Computed values

Ir interstitial in a-Ga2O3, defect charge +3, energetically preferred site of each cell, arithmetic mean over cells by r2SCAN (remark: this method missed its lab check; a learned potential made the glass) => first-neighbour distance of the Ir atom 1.93 Å
non-crystalline In–Ga–Zn oxide with [In]:[Ga]:[Zn] = 1:1:4, Zn atom (neighbours O at 1.90 and 1.92 Å; H at 1.60 Å; nearest metal Zn at 2.98 Å; 1.6 Å from the defect) at an O vacancy with one H 3.0 Å away (charge -1; as H on metal; the missing O was bonded to 1 In and 2 Zn; the metals nearest to the vacant site are In at 1.5 Å, Zn at 1.7 Å, Zn at 2.6 Å, Ga at 3.1 Å and Zn at 3.1 Å) by LAK on r²SCAN geometries (remark: such values missed their lab check; a learned potential made the glass; metals trap two of the electrons, and in HSE06 such forms are almost never as stable as charge +1) => C_Q(⁶⁷Zn) 51.0 MHz, quadrupole asymmetry parameter η 0.20
aminated monoclinic HfO2(001), with 3.8 bridging NH2 and 3.8 bridging OH per nm², band of the N-H stretch of weakly hydrogen-bonded NH bonded to two Hf and Si (one mode per cell) at the reacting site after the step N-H* + SiMe3(NMe2) → N-SiMe3* + HNMe2, 1.1 nm² cell by rev-vdW-DF2 (remark: the product may have lower forms) => mean internuclear distance r of the bonds taking part in the stretch 1.033 Å
Mg interstitial in a-Ta36Si14N50, starting positions at the largest voids, after relaxation, mean over sites by RPBE on r²SCAN geometries (remark: the same calculation in r2SCAN missed its lab check; a learned potential made the glass; some hops end in hardly any well; the glass settled further at some sites; an estimate, as the glass settled further at some sites; single hops understate the barrier to diffusion) => transition-state solution energy for the easiest hop, relative to bulk magnesium 1.60 eV
In interstitial in a-Y2O3, +1 charge state, average over supercells by r²SCAN+rVV10 on r²SCAN geometries (remark: not checked against measurements; a learned potential made the glass) => barrier to diffuse 10 Å from its lowest-energy site 3.85 eV
initially bare α-quartz SiO2(0001), closed by siloxane bridges, then modified (added HF: 4.9 per nm²), recoil ejection of Si(OH)2 from the surface, kick along the outward normal to the group Si(OH)2 as a whole, which has 2 Si-O bonds to the surface and whose Si lies 1.32 Å below the highest atom, 1.44 nm² cell at 0 K, one trajectory after a recoil of 19.47 eV by r²SCAN molecular dynamics => potential energy change ΔV at 110.17 fs along the trajectory 12.46 eV, potential energy change ΔV at 140.72 fs along the trajectory 12.13 eV, potential energy change ΔV at 176.39 fs along the trajectory 13.42 eV
the aqueous equilibrium [Sc(H2O)7]³⁺ + Cl⁻ ⇌ [ScCl(H2O)5]²⁺ + 2 H2O by DLPNO-CCSD(T)/CBS//B3LYP-D4 plus ωB97M-V/SMD solvation with no outer waters (remark: the same calculation in ωB97M-V/SMD missed its lab check; the method's mean absolute error on like measurements is 9.5 log units) => log₁₀ K_bind (25 °C) 11.8
monoclinic HfO2(010) between W(110) electrodes with 5.6 more O per nm², O atom (bonded to 2 Hf at 1.95 to 1.99 Å and 1 W at 2.15 Å; 2.0 Å from the defect's centre; 2.2 Å into the monoclinic HfO2(010) from the electrode's outer plane) at an O vacancy (3.9 Å into the monoclinic HfO2(010) from the electrode's outer plane) in a stack by PBEsol ΔSCF on r²SCAN geometries (remark: atoms' shifts narrowly missed their lab check; one small model of the interface; includes a wider rearrangement of the stack) => defect-induced shift in the O 1s binding energy of the same atom 0.17 eV, O 1s ΔBE, initial-state part (with defect minus without, same atom) 0.08 eV, final-state component of the O 1s CLS vs. the same atom in the defect-free cell 0.09 eV
gas-phase dissociative electron attachment e⁻ + Co(acac)(C2H4) → Co(acac)⁻ + C2H4, acac: acetylacetonato by r²SCAN-D4//ωB97X-D3(BJ) (remark: not checked against measurements) => minimum energy thermochemically required for the reaction at 0 K 1.42 eV
non-crystalline In-Ga oxide of metal composition In:Ga = 1:2, O atom (bonded to 1 In and 3 Ga at 1.86 to 2.34 Å), melt-quench model no. 6, without defects by r2SCAN (remark: such values missed their lab check; a learned potential made the glass; the sign means little, as η is near 1) => ¹⁷O C_Q -3.40 MHz, quadrupole asymmetry parameter η 0.90
N-site-doped InN (P63mc, [Te]/([Te]+[N]) = 6.25%, N_Te = 2.0×10²¹ cm⁻³), periodic neutral impurities, r2SCAN lattice of the undoped host, spin-orbit coupling neglected by TASK on r²SCAN geometries (remark: the same calculation in HSE06 missed its lab check) => calculated energy gap change of the dopant-free host with an equal number of excess electrons in a homogeneous neutralizing background -0.103 eV, absorption-edge upshift ΔE (undoped host + jellium, same electron concentration n) 2.265 eV, electron optical effective mass (undoped host, same electron concentration, jellium background) 0.525 m0, unscreened free-carrier plasma energy of the undoped crystal with as many electrons and a uniform neutralising background 2.29 eV
gaseous NbF4(OtBu), name: (tert-butoxo)tetrafluoroniobium by ωB97M-V without VV10//ωB97X-D3(BJ) (remark: not checked against measurements) => isotropic static electronic polarizability 14.2 Å3